First-principles data

formula; symmetry; method; average electron effective mass [m_e]
Ba2ZnSeO6; Fm-3m; HSE06; 0.22
HgMg5S3Se3; P3m1; BEEF-vdW; 0.24
LiRbKSb; F-43m; r²SCAN; 0.13
LiLuC2O6; R-3; rMS-RPBEl; 1.06
In3Al2P2As3; Imm2; MS0; 0.09
Ca2MgSbAs; Cmc21; r²SCAN; 0.34
CdMg2SeTe2; C222; HSE06; 0.14
InGaAlSb3; Cm; mBEEF; 0.04